Computed values

With GGA-PBEsol, we obtain for Ca2ZrPbO6 (space group R3) (remark: doubtful) a hole mass (harmonic mean over directions) of 2.314 m_e.
Calculations on a sheet of Pd2GeO6 (space group C2/m) (3 layers) with r²SCAN+D3(BJ)-ATM yield a hole mass (harmonic mean over directions) of 2.358 m_e.
Calculations on Zn3Cd3S2Te4 (space group Pm, No. 6) with GGA-PBEsol (remark: doubtful: the gap is so narrow that the bands may be inverted) yield a hole mass (harmonic mean over directions) of 0.148 m_e.
Calculations on ordered Mg0.5Cd0.5Se (space group P-4m2, No. 115) with vdW-DF3-opt1 yield a hole mass (harmonic mean over directions) of 0.334 m_e.
Calculations on CdCu2SiS4 (space group I-42m, No. 121) with WC yield a hole mass (harmonic mean over directions) of 0.520 m_e.
With MVS, we obtain for a sheet of LiH2N (space group C2/c) (2 layers) a hole mass (harmonic mean over directions) of 1.046 m_e.
Calculations on Bi2PtCs2 (space group Cmcm, No. 63) with r2SCAN meta-GGA (remark: doubtful) yield a hole mass (harmonic mean over directions) of 1.141 m_e.
Calculations on Ga2Rb2As2O (space group C2/m, No. 12) with r2SCAN meta-GGA (remark: doubtful) yield a hole mass (harmonic mean over directions) of 0.403 m_e.
With GGA-PBEsol, we obtain for ordered Al2Te0.5S2.5 (space group Imm2, No. 44) (remark: doubtful) a hole mass (harmonic mean over directions) of 2.064 m_e.
Calculations on Cs2LiAgBr4 (space group P4mm) with r²SCAN+D3(BJ) yield a hole mass (harmonic mean over directions) of 1.081 m_e.
Calculations on ordered Mg0.75Zn0.25CN2 (space group R-3m, No. 166) with HSE06 hybrid DFT yield a hole mass (harmonic mean over directions) of 0.902 m_e and an energy of mixing from MgCN2 and ZnCN2 in the R-3m structure of 0.161 meV/atom.
With GGA-PBEsol, we obtain for ordered AgZnAl0.25Ga0.75Te3 (space group P1, No. 1) (remark: doubtful: the gap is so narrow that the bands may be inverted) a hole mass (harmonic mean over directions) of 0.091 m_e.
With r2SCAN meta-GGA, we obtain for Sn2ScLa3Sr2O12 (space group R3, No. 146) a hole mass (harmonic mean over directions) of 2.425 m_e and an energy of mixing from SrLa2SnO6 and SrSc2SnO6 in the R3 structure of -27.99 meV/atom.
With r²SCAN+D3(BJ), we obtain for a sheet of Sn3Pt2S10 (space group C2/m) (2 layers) a hole mass (harmonic mean over directions) of 1.309 m_e.
With M06-SX, we obtain for AgCuBeCl4 (space group I-4, No. 82) a hole mass (harmonic mean over directions) of 1.804 m_e and an energy of mixing from BeCu2Cl4 and BeAg2Cl4 in the I-42m structure of 0.775 meV/atom.
With GGA-PBEsol, we obtain for Ga3Al2As3PSb (space group C2) a hole mass (harmonic mean over directions) of 0.149 m_e and an energy of mixing from Ga3Al2P4Sb and Ga3Al2As4Sb in the Imm2 structure of 3.351 meV/atom.